According to r²SCAN, FeSiB (space group Cmcm) has a K_0 of 165 GPa.